Simulation summary

Within HSE06, the complex formed by a H interstitial and Zn substituting for Al in wurtzite AlN (lowest-energy configuration for each charge state) (remark: not checked against measurements) is found to have a transition level above the valence band top at a hydrostatic volume change of -1.5% (+1/0) of 0.083 eV, a transition level above the valence band top at a hydrostatic volume change of +1.5% (+1/0) of 0.101 eV, a transition level above the valence band top at -2% biaxial strain in the (001) plane (+1/0) of 0.298 eV, a transition level above the valence band top at -1% strain under uniaxial stress along [100] in the most favourable orientation (+1/0) of 0.160 eV and a transition level above the valence band top at +1% strain under uniaxial stress along [100] in the most favourable orientation (+1/0) of 0.093 eV. Within HSE06, a substitutional Se atom in C (Fd-3m) (lowest-energy configuration for each charge state) is found to have a transition level above the valence band top at a hydrostatic volume change of -1.5% (+1/0) of 3.922 eV, a transition level above the valence band top at a hydrostatic volume change of +1.5% (+1/0) of 3.840 eV, a transition level above the valence band top at -2% biaxial strain in the (001) plane in the most favourable orientation (+1/0) of 3.770 eV, a transition level above the valence band top at +2% biaxial strain in the (001) plane in the most favourable orientation (+1/0) of 3.269 eV and a transition level above the valence band top at -1% strain under uniaxial stress along [110] in the most favourable orientation (+1/0) of 3.795 eV. An oxygen–hafnium divacancy in polar orthorhombic HfO2 (Pca2_1) (lowest-energy configuration for each charge state) was studied in HSE06 (remark: the supercell may bias an open shell's anisotropy; a doubtful electronic state; not checked against measurements), where its transition level above the valence band top at a hydrostatic volume change of -1.5% (-2/-3) equals 5.153 eV, its transition level above the valence band top at a hydrostatic volume change of +1.5% (-2/-3) equals 5.122 eV, its transition level above the valence band top at -2% biaxial strain in the (001) plane (-2/-3) equals 5.226 eV, its transition level above the valence band top at +2% biaxial strain in the (001) plane (-2/-3) equals 5.047 eV, its transition level above the valence band top at -1% strain under uniaxial stress along [100] (-2/-3) equals 5.121 eV and its transition level above the valence band top at +1% strain under uniaxial stress along [100] (-2/-3) equals 5.153 eV. Cu substituting for Mg in rock-salt MgO (lowest-energy configuration for each charge state) was studied in HSE06 (remark: the supercell may bias an open shell's anisotropy; not checked against measurements), where its transition level above the valence band top at a hydrostatic volume change of -1.5% (0/-1) equals 3.871 eV, its transition level above the valence band top at a hydrostatic volume change of +1.5% (0/-1) equals 3.737 eV, its transition level above the valence band top at -2% biaxial strain in the (001) plane in the most favourable orientation (0/-1) equals 3.990 eV, its transition level above the valence band top at +2% biaxial strain in the (001) plane in the most favourable orientation (0/-1) equals 3.728 eV, its transition level above the valence band top at -1% strain under uniaxial stress along [110] in the most favourable orientation (0/-1) equals 3.828 eV and its transition level above the valence band top at +1% strain under uniaxial stress along [110] in the most favourable orientation (0/-1) equals 3.750 eV. A Fe interstitial in zinc-blende SiGe (chemically ordered alloy, most stable configuration at every charge state) was studied in HSE06 (remark: not checked against measurements), where its transition level above the valence band top at a hydrostatic volume change of -1.5% (+1/0) equals 0.683 eV, its transition level above the valence band top at a hydrostatic volume change of +1.5% (+1/0) equals 0.759 eV, its transition level above the valence band top at -2% biaxial strain in the (001) plane in the most favourable orientation (+1/0) equals 0.556 eV, its transition level above the valence band top at +2% biaxial strain in the (001) plane in the most favourable orientation (+1/0) equals 0.613 eV, its transition level above the valence band top at -1% strain under uniaxial stress along [110] in the most favourable orientation (+1/0) equals 0.637 eV and its transition level above the valence band top at +1% strain under uniaxial stress along [110] in the most favourable orientation (+1/0) equals 0.699 eV. Within HSE06, the complex formed by a F interstitial and N substituting for O in alpha-quartz SiO2 (P3_221) (lowest-energy configuration for each charge state) (remark: the supercell may bias an open shell's anisotropy; it may have changed its form; not checked against measurements) is found to have a transition level above the valence band top at a hydrostatic volume change of -1.5% (0/-1) of 4.492 eV and a transition level above the valence band top at -2% biaxial strain in the (001) plane (0/-1) of 4.595 eV. Within HSE06, Au on Ga's site in InGaZnO4 (P2/m) (with its cations ordered, in its lowest form at each charge) (remark: the supercell may bias an open shell's anisotropy; not checked against measurements) is found to have a transition level above the valence band top at a hydrostatic volume change of -1.5% (0/-1) of 2.560 eV, a transition level above the valence band top at a hydrostatic volume change of +1.5% (0/-1) of 2.504 eV, a transition level above the valence band top at -2% biaxial strain in the (001) plane (0/-1) of 2.639 eV, a transition level above the valence band top at +2% biaxial strain in the (001) plane (0/-1) of 2.409 eV, a transition level above the valence band top at -1% strain under uniaxial stress along [100] (0/-1) of 2.561 eV and a transition level above the valence band top at +1% strain under uniaxial stress along [100] (0/-1) of 2.488 eV. Zn substituting for Si in 4H-SiC (lowest-energy configuration for each charge state) was studied in HSE06 (remark: not checked against measurements), where its transition level above the valence band top at a hydrostatic volume change of -1.5% (-1/-2) equals 1.330 eV, its transition level above the valence band top at a hydrostatic volume change of +1.5% (-1/-2) equals 1.315 eV, its transition level above the valence band top at -2% biaxial strain in the (001) plane (-1/-2) equals 1.334 eV, its transition level above the valence band top at +2% biaxial strain in the (001) plane (-1/-2) equals 1.174 eV, its transition level above the valence band top at -1% strain under uniaxial stress along [100] in the most favourable orientation (-1/-2) equals 1.297 eV and its transition level above the valence band top at +1% strain under uniaxial stress along [100] in the most favourable orientation (-1/-2) equals 1.307 eV. A Ru interstitial in α-Al2O3 (R-3c) (lowest-energy configuration for each charge state) was studied in HSE06 (remark: the supercell may bias an open shell's anisotropy; not checked against measurements), where its transition level above the valence band top at a hydrostatic volume change of -1.5% (+2/+1) equals 5.401 eV, its transition level above the valence band top at a hydrostatic volume change of +1.5% (+2/+1) equals 5.368 eV, its transition level above the valence band top at -2% biaxial strain in the (001) plane (+2/+1) equals 5.407 eV, its transition level above the valence band top at +2% biaxial strain in the (001) plane (+2/+1) equals 5.114 eV, its transition level above the valence band top at -1% strain under uniaxial stress along [100] in the most favourable orientation (+2/+1) equals 5.372 eV and its transition level above the valence band top at +1% strain under uniaxial stress along [100] in the most favourable orientation (+2/+1) equals 5.315 eV. Interstitial O in HfZrO4 (Pc) (an ordered alloy, in its lowest form at each charge) was studied in HSE06 (remark: not checked against measurements), where its transition level above the valence band top at a hydrostatic volume change of -1.5% (0/-2) equals 2.337 eV, its transition level above the valence band top at a hydrostatic volume change of +1.5% (0/-2) equals 2.330 eV, its transition level above the valence band top at -2% biaxial strain in the (001) plane (0/-2) equals 2.260 eV, its transition level above the valence band top at +2% biaxial strain in the (001) plane (0/-2) equals 2.333 eV, its transition level above the valence band top at -1% strain under uniaxial stress along [100] (0/-2) equals 2.302 eV and its transition level above the valence band top at +1% strain under uniaxial stress along [100] (0/-2) equals 2.355 eV. The complex formed by O substituting for N and C substituting for Si in β-Si3N4 (lowest-energy configuration for each charge state) was studied in HSE06 (remark: the supercell may bias an open shell's anisotropy; not checked against measurements), where its transition level above the valence band top at a hydrostatic volume change of -1.5% (+1/0) equals 3.267 eV, its transition level above the valence band top at a hydrostatic volume change of +1.5% (+1/0) equals 3.239 eV, its transition level above the valence band top at -2% biaxial strain in the (001) plane (+1/0) equals 3.245 eV, its transition level above the valence band top at +2% biaxial strain in the (001) plane (+1/0) equals 3.254 eV, its transition level above the valence band top at -1% strain under uniaxial stress along [100] in the most favourable orientation (+1/0) equals 3.247 eV and its transition level above the valence band top at +1% strain under uniaxial stress along [100] in the most favourable orientation (+1/0) equals 3.235 eV. Ge substituting for Zr in baddeleyite (ZrO2) (lowest-energy configuration for each charge state) was studied in HSE06 (remark: the supercell may bias an open shell's anisotropy; not checked against measurements), where its transition level above the valence band top at a hydrostatic volume change of -1.5% (+1/0) equals 0.618 eV, its transition level above the valence band top at a hydrostatic volume change of +1.5% (+1/0) equals 0.617 eV, its transition level above the valence band top at -2% biaxial strain in the (001) plane (+1/0) equals 0.646 eV, its transition level above the valence band top at +2% biaxial strain in the (001) plane (+1/0) equals 0.634 eV, its transition level above the valence band top at -1% strain under uniaxial stress along [100] (+1/0) equals 0.649 eV and its transition level above the valence band top at +1% strain under uniaxial stress along [100] (+1/0) equals 0.575 eV.